* HfSSe [Cm], 2D sheet, layer number N = 1: PET-OMat-S+D3(BJ) (machine-learned potential) formation energy -1.42 eV/atom
* AlCu3 [Pmmn]: LDA (remark: doubtful: it includes the strain energy of another functional's geometry) formation energy -0.20 eV/atom [experimental value: AlCu3 (phase not stated): formation enthalpy = -16.8 kcal/mol (298 K)]
* SnWTe3Se [C2/m]: optB88-vdW formation energy -0.07 eV/atom
* WSSe [P-3m1], sheet, 1 layer: LDA (remark: doubtful: it includes the strain energy of another functional's geometry) formation energy -0.75 eV/atom
* TiVSi4 [F222]: PET-MAD-S 1.6 (machine-learned potential) formation energy -0.48 eV/atom
* chlorargyrite (AgCl): MACE-MPA-0+D3(BJ) (machine-learned potential) formation energy -0.56 eV/atom [experimental value: formation enthalpy = -127.1 kJ/mol (298 K)]
* rhombohedral Al4C3: PBE formation energy -0.14 eV/atom [experimental value: formation enthalpy = -215.8 kJ/mol (298 K)]
* SnCuAg [I4/mmm]: PBE formation energy 0.04 eV/atom
* NbTi2CN2 [Imm2]: PBEsol formation energy -1.46 eV/atom
* Li4C2SO5 [C2]: PBE (remark: doubtful: it includes the strain energy of another functional's geometry) formation energy -1.65 eV/atom
* FeCoSi2 [P21]: PBEsol formation energy -0.66 eV/atom
* GeBiSbTe4 [Pm], 2D sheet, layer number N = 1: rev-vdW-DF2 formation energy -0.09 eV/atom
* Pt2LaSi2 [P4/nmm]: PET-OMat-S (machine-learned potential) formation energy -1.12 eV/atom
* Al2ScInO6 [P21/c]: LDA (remark: doubtful: it includes the strain energy of another functional's geometry) formation energy -2.99 eV/atom
* ordered W0.5Mo0.5S0.5Se1.5 [Pmn21], 2D sheet, layer number N = 1: r²SCAN+D3(BJ) formation energy -0.69 eV/atom
* wolframite-type TaScO4 [P2/c]: r2SCAN formation energy -3.49 eV/atom